Simulation summary

Hf2VPt9 [P4/mmm, No. 123]; r2SCAN; average Bader volume of Hf: 11.3 Å^3; average Bader volume of V: 9.5 Å^3; average Bader volume of Pt: 17.4 Å^3
Mn3SiO4F2 [Pnma, No. 62]; r2SCAN+U; average Bader volume of Mn: 10.3 Å^3; average Bader volume of Si: 2.9 Å^3; average Bader volume of O: 14.7 Å^3; average Bader volume of F: 14.2 Å^3
C7H3N2NaO6 [P3121, No. 152]; r2SCAN+rVV10; average Bader volume of Na: 8.2 Å^3; average Bader volume of C: 9.5 Å^3; average Bader volume of O: 16.5 Å^3; average Bader volume of N: 7.2 Å^3; average Bader volume of H: 4.9 Å^3
BaMgIn2Ga2 [P-3m1, No. 164]; r2SCAN; average Bader volume of Ba: 29.9 Å^3; average Bader volume of Mg: 8.5 Å^3; average Bader volume of In: 31.3 Å^3; average Bader volume of Ga: 27.9 Å^3
Rh2CuZn6 [C2/m, No. 12]; r2SCAN; average Bader volume of Rh: 17.0 Å^3; average Bader volume of Cu: 11.8 Å^3; average Bader volume of Zn: 12.5 Å^3
Ba3Ga2Si2 [Immm]; r2SCAN; average Bader volume of Ba: 30.8 Å^3; average Bader volume of Ga: 24.9 Å^3; average Bader volume of Si: 36.1 Å^3
MgNbVO6 [P42nm]; r2SCAN; average Bader volume of Mg: 4.6 Å^3; average Bader volume of Nb: 8.9 Å^3; average Bader volume of V: 6.2 Å^3; average Bader volume of O: 12.7 Å^3
Sc2PtAl8 [P4/mmm, No. 123]; r2SCAN; average Bader volume of Sc: 11.6 Å^3; average Bader volume of Pt: 38.8 Å^3; average Bader volume of Al: 15.9 Å^3
Sc2Rh4GaGe [P4/mmm, No. 123]; r2SCAN; average Bader volume of Sc: 9.3 Å^3; average Bader volume of Rh: 18.1 Å^3; average Bader volume of Ga: 12.9 Å^3; average Bader volume of Ge: 14.6 Å^3
C12H10Hg [P21/c, No. 14]; r2SCAN+rVV10; average Bader volume of Hg: 27.4 Å^3; average Bader volume of C: 11.3 Å^3; average Bader volume of H: 6.4 Å^3
Ba3Pt2Sn7 [Cmmm]; r2SCAN; average Bader volume of Ba: 26.9 Å^3; average Bader volume of Pt: 28.1 Å^3; average Bader volume of Sn: 29.7 Å^3
C12H11CdCl2N5O3 [P-1, No. 2]; r2SCAN+rVV10; average Bader volume of Cd: 15.9 Å^3; average Bader volume of C: 9.2 Å^3; average Bader volume of O: 17.4 Å^3; average Bader volume of N: 11.1 Å^3; average Bader volume of H: 6.0 Å^3; average Bader volume of Cl: 31.2 Å^3
K3Np2O5F2 [Cmcm]; r2SCAN+U; average Bader volume of K: 19.8 Å^3; average Bader volume of Np: 15.8 Å^3; average Bader volume of O: 15.8 Å^3; average Bader volume of F: 18.7 Å^3
Cd2P3Cl [C2/c, No. 15]; r2SCAN; average Bader volume of Cd: 20.3 Å^3; average Bader volume of P: 21.7 Å^3; average Bader volume of Cl: 30.2 Å^3
ScNi2Au [P4/mmm]; r2SCAN; average Bader volume of Sc: 9.6 Å^3; average Bader volume of Ni: 13.4 Å^3; average Bader volume of Au: 20.0 Å^3
Cs2SrThSe4 [P2/m]; r2SCAN+rVV10; average Bader volume of Cs: 39.2 Å^3; average Bader volume of Sr: 19.7 Å^3; average Bader volume of Th: 22.6 Å^3; average Bader volume of Se: 40.8 Å^3
calcium-ferrite-type CaCo2O4; r2SCAN+U; average Bader volume of Ca: 10.0 Å^3; average Bader volume of Co: 7.4 Å^3; average Bader volume of O: 10.1 Å^3
Cr21Fe2C6 [Fm-3m]; r2SCAN; average Bader volume of Cr: 10.1 Å^3; average Bader volume of Fe: 12.3 Å^3; average Bader volume of C: 9.5 Å^3
Y2Cu7Zn3 [P2/m, No. 10]; r2SCAN; average Bader volume of Y: 15.6 Å^3; average Bader volume of Cu: 14.8 Å^3; average Bader volume of Zn: 15.4 Å^3
CeHgV2O8 [I-4m2, No. 119]; r2SCAN; average Bader volume of Ce: 15.1 Å^3; average Bader volume of Hg: 16.6 Å^3; average Bader volume of V: 7.5 Å^3; average Bader volume of O: 14.8 Å^3
C10H14S2 [C2/c, No. 15]; r2SCAN+rVV10; average Bader volume of C: 10.5 Å^3; average Bader volume of H: 6.4 Å^3; average Bader volume of S: 25.7 Å^3
Pd3Pt4Sn [Pmma, No. 51]; r2SCAN; average Bader volume of Pd: 14.5 Å^3; average Bader volume of Pt: 17.0 Å^3; average Bader volume of Sn: 13.8 Å^3
Ca2Ni4Ge3Sb [P-4m2]; r2SCAN; average Bader volume of Ca: 13.3 Å^3; average Bader volume of Ni: 15.6 Å^3; average Bader volume of Ge: 19.5 Å^3; average Bader volume of Sb: 22.6 Å^3
Ba3Au [Pnma, No. 62]; r2SCAN; average Bader volume of Ba: 47.4 Å^3; average Bader volume of Au: 51.5 Å^3
MoRh4Zn3 [P4/mmm, No. 123]; r2SCAN; average Bader volume of Mo: 12.8 Å^3; average Bader volume of Rh: 16.2 Å^3; average Bader volume of Zn: 10.7 Å^3
Ba3InRhO6 [R-3c, No. 167]; r2SCAN; average Bader volume of Ba: 22.7 Å^3; average Bader volume of In: 13.5 Å^3; average Bader volume of Rh: 11.7 Å^3; average Bader volume of O: 13.4 Å^3
MnCrNbTe4 [Cm, No. 8]; r2SCAN; average Bader volume of Mn: 13.5 Å^3; average Bader volume of Cr: 12.4 Å^3; average Bader volume of Nb: 16.6 Å^3; average Bader volume of Te: 33.9 Å^3
Tl2YInCl6 [R3, No. 146]; r2SCAN+rVV10; average Bader volume of Tl: 33.5 Å^3; average Bader volume of Y: 13.9 Å^3; average Bader volume of In: 29.5 Å^3; average Bader volume of Cl: 32.2 Å^3
ZrSnSe2 [R-3m]; r2SCAN+rVV10; average Bader volume of Zr: 13.5 Å^3; average Bader volume of Sn: 33.7 Å^3; average Bader volume of Se: 29.3 Å^3
MgCu3Zn9 [C2/m, No. 12]; r2SCAN; average Bader volume of Mg: 6.7 Å^3; average Bader volume of Cu: 13.7 Å^3; average Bader volume of Zn: 15.0 Å^3
Sc6PSe3S2 [C2/m, No. 12]; r2SCAN; average Bader volume of Sc: 11.1 Å^3; average Bader volume of P: 27.0 Å^3; average Bader volume of Se: 29.0 Å^3; average Bader volume of S: 25.3 Å^3
LaPt2Zn9 [I41/amd, No. 141]; r2SCAN; average Bader volume of La: 22.5 Å^3; average Bader volume of Pt: 21.7 Å^3; average Bader volume of Zn: 14.1 Å^3